First-principles data

Within r²SCAN+rVV10 on r²SCAN geometries, decohesion at a (111) layer of ruthenium atoms substituting for copper in cubic copper [Fm-3m, No. 225] (1 Ru per 4 primitive in-plane unit cells (planar density 4.52 × 10¹⁴ cm⁻²), electrically neutral cell, fracture plane between layers initially 2.06 Å apart) (remark: the same calculation in r2SCAN missed its lab check) is found to have a change in the relaxed work of separation per Ru atom (its segregation energy from the crystal to the new surface, negative if it embrittles) of 0.37 eV and a relative change in the relaxed work of separation (from the pure crystal's) of 7.3 %.